Relaxed structures from a DFT study of a free-standing (001) film of 6 cation layers cut from antipolar orthorhombic (Pbca) ZrO2; indexed on a 10.1 × 5.3 × 5.1 Å cell, bare, doped with 2 Al for Zr and 1 O vacancy per 53 Å² cell

They can include metastable forms, forms that only their symmetry keeps from distorting, and reference structures, such as a clean host or a free molecule. Many lattices were held, and may come from another functional. Learned potentials proposed many of the starting structures, and made any amorphous part.

A film (2 Al, 47 O and 22 Zr atoms), relaxed in r2SCAN+rVV10:
71
Lattice="5.2627 0 0 0 10.0684 0 0 0 28.9" pbc="T T F"
O 1.571 5.016 6.989
O 4.206 10.033 6.998
O 1.841 1.907 7.703
O 4.472 3.07 7.704
Zr 5.248 1.306 8.148
Zr 2.614 3.678 8.143
Zr 0.403 6.044 8.216
Zr 3.037 9.009 8.225
O 1.966 7.192 8.738
O 4.595 7.862 8.749
O 3.963 5.229 9.273
O 1.336 9.821 9.295
O 3.885 0.239 9.512
O 1.251 4.747 9.498
O 0.554 2.06 10.2
O 3.184 2.921 10.203
Zr 2.511 6.194 10.649
Zr 2.37 1.144 10.721
Zr 5.004 3.839 10.71
Zr 5.14 8.873 10.663
O 0.674 7.102 11.251
O 3.311 7.957 11.268
O 1.375 4.785 11.945
O 3.898 5.252 11.919
O 4.01 0.205 11.976
O 1.266 9.797 11.955
O 1.962 2.052 12.678
O 4.599 2.925 12.69
Zr 2.769 3.85 13.231
Zr 0.196 6.186 13.191
Zr 2.846 8.896 13.224
Zr 0.155 1.134 13.263
O 2.017 7.101 13.745
O 4.637 7.961 13.807
O 3.987 5.232 14.438
O 3.888 0.224 14.522
O 1.249 4.789 14.473
O 1.369 9.812 14.522
O 0.636 2.072 15.233
O 3.229 2.909 15.221
Zr 5.048 3.858 15.731
Zr 2.486 6.232 15.685
Zr 2.431 1.106 15.798
Zr 5.076 8.891 15.817
O 0.636 7.067 16.198
O 3.23 8.032 16.25
O 3.945 0.253 17.048
O 1.365 4.765 17
O 3.91 5.29 16.952
O 1.238 9.888 17.11
O 4.595 2.969 17.685
O 1.988 2.045 18.064
Zr 0.269 6.206 18.168
Zr 2.802 3.983 18.287
Zr 0.005 1.191 18.383
Zr 2.82 8.934 18.372
O 4.835 8.133 18.467
O 2.125 7.063 18.588
O 4.051 5.345 19.404
O 3.744 0.435 19.574
O 1.314 4.878 19.667
O 1.254 9.865 19.721
Al 2.299 1.489 19.911
O 3.309 2.958 20.137
Al 0.017 8.57 20.211
O 0.701 2.213 20.373
O 3.593 8.181 20.637
Zr 4.903 4.013 20.738
Zr 2.657 6.453 20.724
O 0.891 7.299 21.03
O 3.756 5.144 21.911

A film (2 Al, 47 O and 22 Zr atoms), relaxed in r2SCAN+rVV10:
71
Lattice="5.2627 0 0 0 10.0684 0 0 0 28.9" pbc="T T F"
O 1.479 5.035 6.99
O 4.114 10.037 6.992
O 1.745 1.919 7.679
O 4.377 3.083 7.68
Zr 5.155 1.32 8.136
Zr 2.522 3.684 8.133
Zr 0.314 6.056 8.221
Zr 2.946 9.019 8.222
O 1.872 7.205 8.757
O 4.501 7.869 8.763
O 3.877 5.241 9.278
O 1.247 9.832 9.285
O 3.796 0.245 9.508
O 1.165 4.761 9.505
O 0.465 2.075 10.169
O 3.096 2.929 10.168
Zr 2.279 1.158 10.709
Zr 4.91 3.846 10.703
Zr 2.423 6.198 10.657
Zr 5.051 8.881 10.663
O 0.607 7.13 11.296
O 3.238 7.943 11.309
O 3.81 5.267 11.936
O 1.178 9.805 11.944
O 3.916 0.201 11.972
O 1.288 4.805 11.966
O 1.868 2.076 12.629
O 4.498 2.933 12.626
Zr 0.065 1.155 13.243
Zr 2.697 3.853 13.239
Zr 0.116 6.174 13.21
Zr 2.746 8.905 13.231
O 1.874 7.158 13.887
O 4.518 7.92 13.891
O 3.802 0.204 14.523
O 1.165 4.823 14.521
O 3.911 5.254 14.491
O 1.277 9.832 14.501
O 0.531 2.105 15.111
O 3.166 2.91 15.109
Zr 2.32 1.169 15.785
Zr 4.956 3.857 15.784
Zr 2.391 6.185 15.772
Zr 4.99 8.896 15.78
O 3.237 7.943 16.439
O 0.679 7.208 16.614
O 3.85 0.223 17.077
O 1.247 4.782 17.059
O 3.78 5.25 17.052
O 1.119 9.828 17.062
O 1.779 2.188 17.563
O 4.424 2.857 17.582
Zr 0.049 1.194 18.304
Zr 2.698 3.832 18.31
Zr 0.262 6.138 18.396
Zr 2.758 8.937 18.377
O 3.961 7.324 19.013
O 1.6 0.24 19.449
O 4.35 4.806 19.513
O 1.743 5.208 19.562
O 1.392 7.714 19.61
O 4.213 9.92 19.564
O 2.965 2.588 20.234
O 0.333 2.393 20.254
Zr 3.233 6.201 20.731
Al 1.731 1.448 20.752
Al 4.361 3.508 20.771
Zr 0.218 8.964 20.806
O 4.193 7.707 21.653
O 1.154 0.244 21.91
O 3.808 4.727 21.901

A film (2 Al, 47 O and 22 Zr atoms), relaxed in r2SCAN+rVV10:
71
Lattice="5.2627 0 0 0 10.0684 0 0 0 29" pbc="T T F"
O 1.789 5 7.039
O 4.398 10.003 7.001
O 2.04 1.889 7.729
O 4.681 3.049 7.704
Zr 0.182 1.274 8.16
Zr 2.832 3.645 8.173
Zr 3.235 8.962 8.22
Zr 0.61 5.998 8.272
O 4.796 7.808 8.742
O 2.152 7.149 8.832
O 4.174 5.193 9.346
O 1.533 9.783 9.252
O 4.09 0.176 9.506
O 1.459 4.694 9.565
O 0.749 2.01 10.23
O 3.401 2.876 10.186
Zr 0.098 8.797 10.645
Zr 2.59 1.101 10.702
Zr 2.694 6.106 10.727
Zr 5.197 3.795 10.766
O 3.538 7.865 11.293
O 0.891 7.063 11.363
O 1.494 9.742 11.885
O 4.225 0.113 11.95
O 4.091 5.203 12.01
O 1.568 4.726 12.063
O 2.201 2.007 12.645
O 4.762 2.874 12.669
Zr 0.383 1.098 13.169
Zr 3.022 8.765 13.178
Zr 2.993 3.808 13.335
Zr 0.403 6.119 13.324
O 2.196 7.048 13.9
O 4.789 7.876 13.917
O 1.531 9.739 14.393
O 4.05 0.131 14.489
O 1.462 4.732 14.649
O 4.193 5.179 14.567
O 0.882 2.052 15.007
O 3.487 2.841 15.29
Zr 2.601 1.05 15.631
Zr 0.008 8.941 15.78
Zr 0.033 3.757 15.901
Zr 2.654 6.023 15.944
O 0.947 7.216 16.383
O 3.673 7.779 16.693
O 1.537 9.878 16.886
O 4.169 0.266 17.13
O 4.079 5.125 17.111
O 1.433 4.823 17.253
O 0.384 2.522 17.584
Zr 5.261 6.449 18.131
Zr 2.774 9.047 18.317
Al 5.09 1.123 18.581
Al 1.229 3.655 18.731
O 1.753 7.334 18.962
O 2.84 3.164 19.259
O 4.244 7.807 19.313
O 1.03 9.991 19.352
O 3.699 0.447 19.581
O 0.272 4.948 19.557
O 0.448 2.398 20.018
Zr 4.065 3.75 20.667
Zr 2.045 1.229 20.862
Zr 2.344 7.074 20.911
Zr 4.964 9.117 20.98
O 3.179 5.366 21.36
O 3.032 8.876 21.491
O 0.567 7.443 21.597
O 3.3 2.358 21.849
O 0.698 0.404 21.999

A film (2 Al, 47 O and 22 Zr atoms), relaxed in r2SCAN+rVV10:
71
Lattice="5.2627 0 0 0 10.0684 0 0 0 29" pbc="T T F"
O 1.633 4.95 6.994
O 4.276 9.966 7.017
O 1.91 1.839 7.71
O 4.539 3.002 7.729
Zr 0.057 1.239 8.165
Zr 2.676 3.613 8.152
Zr 0.468 5.985 8.22
Zr 3.106 8.948 8.246
O 2.035 7.132 8.736
O 4.66 7.802 8.774
O 4.026 5.167 9.269
O 1.405 9.756 9.323
O 3.954 0.179 9.537
O 1.318 4.688 9.499
O 0.624 1.995 10.206
O 3.243 2.861 10.222
Zr 2.579 6.143 10.648
Zr 2.436 1.078 10.744
Zr 5.073 3.775 10.703
Zr 5.202 8.82 10.692
O 0.737 7.042 11.242
O 3.374 7.901 11.293
O 1.438 4.733 11.937
O 3.968 5.194 11.91
O 4.071 0.149 12.013
O 1.329 9.736 11.989
O 2.016 1.995 12.688
O 4.674 2.862 12.678
Zr 2.845 3.789 13.204
Zr 0.254 6.129 13.175
Zr 0.222 1.082 13.288
Zr 2.919 8.828 13.267
O 2.068 7.031 13.736
O 4.728 7.921 13.806
O 4.048 5.185 14.438
O 1.298 4.72 14.464
O 3.972 0.18 14.568
O 1.458 9.78 14.556
O 3.274 2.873 15.129
O 0.685 1.995 15.326
Zr 2.512 6.083 15.661
Zr 2.543 1.104 15.826
Zr 5.083 3.824 15.782
Zr 5.185 8.854 15.828
O 3.255 7.954 16.144
O 0.716 7.066 16.256
O 1.409 4.782 17.011
O 3.957 5.245 16.979
O 1.327 9.852 17.144
O 3.957 0.152 17.152
O 4.47 2.767 17.53
Al 2.906 8.705 17.758
Al 0.112 1.217 17.855
O 1.75 2.117 18.158
Zr 0.27 6.26 18.241
Zr 2.839 3.893 18.361
O 4.514 8.087 18.476
O 1.865 7.671 18.805
O 3.921 5.517 19.413
O 5.243 0.729 19.525
O 1.23 4.888 19.556
O 3.354 3.039 20.195
Zr 0.15 8.814 20.359
Zr 1.652 1.636 20.454
Zr 2.688 6.702 20.75
Zr 4.805 4.35 20.957
O 0.752 6.976 21.07
O 3.682 8.362 21.113
O 1.584 9.965 21.27
O 0.665 2.836 21.59
O 3.55 5.4 22.006

A film (2 Al, 47 O and 22 Zr atoms), relaxed in r2SCAN+rVV10:
71
Lattice="5.2627 0 0 0 10.0684 0 0 0 29.1" pbc="T T F"
O 4.342 0.617 7.015
O 1.954 5.671 7.286
O 2.033 2.431 7.493
O 4.816 3.67 7.785
Zr 3.256 9.526 8.084
Zr 0.318 1.774 8.179
Zr 2.898 4.059 8.215
Zr 0.552 6.291 8.5
O 4.565 8.016 8.478
O 1.401 10.031 8.737
O 4.173 5.441 9.559
O 4.077 0.348 9.657
O 1.53 4.959 9.718
O 1.721 7.576 9.661
O 3.499 2.986 10.016
O 0.948 2.291 10.153
Zr 0.198 8.975 10.374
Zr 5.217 3.911 10.779
Zr 2.814 6.337 10.997
Zr 2.776 1.474 11.175
O 4.675 7.383 11.328
O 1.224 0.07 11.653
O 1.46 4.914 12.137
O 4.056 5.12 12.192
O 3.864 9.924 12.155
O 4.36 2.521 12.393
O 2.049 7.528 12.565
O 1.848 2.269 12.861
Zr 0.159 0.948 13.25
Zr 0.345 6.285 13.286
Al 3.004 8.873 13.395
Zr 2.918 3.979 13.537
O 4.403 7.769 14.038
O 1.493 9.601 14.363
O 4.777 4.727 14.46
O 3.921 0.098 14.616
O 2.059 5.576 14.561
O 0.568 1.911 15.174
O 3.17 2.829 15.322
Zr 2.344 0.955 15.783
Zr 4.936 8.687 15.865
Zr 5.012 3.561 16.043
Al 2.326 6.136 16.232
O 0.69 7.024 16.447
O 3.219 7.721 16.528
O 3.692 5.12 17.026
O 1.137 9.722 17.041
O 1.221 4.702 17.077
O 3.837 0.082 17.154
O 1.705 2.017 17.698
O 4.377 2.771 17.917
Zr 0.061 6.075 18.313
Zr 5.246 0.98 18.424
Zr 2.554 3.731 18.385
Zr 2.73 8.728 18.369
O 1.906 6.964 18.908
O 4.567 7.843 18.915
O 3.817 5.148 19.529
O 1.213 9.658 19.555
O 1.094 4.66 19.731
O 3.756 0.064 19.804
O 0.494 2.006 20.313
O 3.084 2.7 20.331
Zr 4.672 3.826 20.799
Zr 2.07 0.881 20.863
Zr 2.48 6.208 20.929
Zr 5.122 8.566 20.949
O 0.638 6.81 21.412
O 3.266 7.964 21.387
O 3.546 4.861 22.052
O 0.905 9.917 22.085

A film (2 Al, 47 O and 22 Zr atoms), relaxed in r2SCAN+rVV10:
71
Lattice="5.2627 0 0 0 10.0684 0 0 0 28.8" pbc="T T F"
O 1.576 4.067 6.995
O 1.946 0.208 7.236
O 4.562 9.002 7.257
O 4.3 2.165 7.455
Zr 0.552 5.417 7.892
Zr 0.179 0.582 8.012
O 1.79 6.942 8.161
Zr 2.854 8.749 8.202
Zr 2.869 3.15 8.312
O 3.935 4.922 8.616
O 4.001 0.01 9.544
O 1.293 2.056 9.467
O 1.357 4.627 9.526
O 1.383 9.538 9.641
O 3.894 7.551 9.782
O 3.765 2.62 10.233
Zr 2.762 5.99 10.339
Zr 2.574 0.877 10.791
Zr 0.256 3.377 10.947
Zr 5.187 8.756 10.925
O 1.205 7.124 11.093
O 4.276 5.059 11.497
O 1.68 4.826 11.938
O 4.128 0.208 12.115
O 1.716 2.289 12.155
O 1.49 9.732 12.208
O 4.309 7.702 12.534
O 4.633 2.826 12.864
Zr 0.356 6.171 12.882
Zr 2.905 3.837 13.266
Zr 0.425 1.084 13.531
Zr 3.055 9 13.654
O 1.826 7.347 13.79
O 3.971 5.373 14.209
O 2.309 0.656 14.409
O 1.243 4.892 14.408
O 4.922 9.563 14.49
O 3.173 3.055 15.235
O 0.597 2.225 15.331
Zr 2.307 6.396 15.601
Zr 4.973 4.052 15.674
O 3.258 8.243 15.868
Al 2.284 1.564 15.966
O 0.583 7.382 16.227
Al 4.981 8.986 16.173
O 1.101 0.006 16.782
O 3.777 0.547 16.783
O 3.774 5.501 16.829
O 1.215 5.027 16.944
O 1.882 2.29 17.662
O 4.491 3.247 17.667
Zr 2.656 9.231 17.994
Zr 5.203 1.418 18.055
Zr 0.15 6.493 18.114
Zr 2.628 4.113 18.183
O 4.592 8.384 18.272
O 2.012 7.385 18.533
O 1.199 0.028 19.258
O 3.877 5.59 19.297
O 3.757 0.506 19.448
O 1.191 5.078 19.559
O 0.488 2.464 20.084
O 3.138 3.149 20.127
Zr 2.053 1.35 20.532
Zr 4.724 4.287 20.592
Zr 2.506 6.649 20.608
Zr 5.102 9.094 20.583
O 0.588 7.288 20.848
O 3.254 8.432 21.001
O 0.892 0.277 21.769
O 3.564 5.354 21.805
